compound & case & functional & remark & result \\
\hline
adsorbed CHNH on Ni/Si-terminated NiSi(111) & - & optB88-vdW//rev-vdW-DF2 & the same calculation in rev-vdW-DF2 missed its lab check & formation energy (against CH4(g), NH3(g) and H2(g)) 0.67 eV \\
amorphous InGaZnO4 (cooled at 270 K/ps) & O atom (bonded to 2 Ga and 2 Zn; 3.38 Å from the defect) at an O vacancy (charge +2; the missing O was bonded to 1 In, 1 Ga and 1 Zn; nearest metals Zn at 1.7 Å, In at 2.1 Å, Ga at 2.9 Å, Zn at 3.2 Å and Zn at 3.5 Å) & r²SCAN & not checked against measurements; a learned potential made the glass; includes a lasting rearrangement of the glass; without the cell's charged background, about 0.2 eV higher per unit of positive charge; with the core hole its sign may differ & initial-state O 1s binding-energy shift (relative to its element's mean in the defect-free film) 0.54 eV; initial-state O 1s binding-energy shift (relative to the same atom without the defect) 0.16 eV \\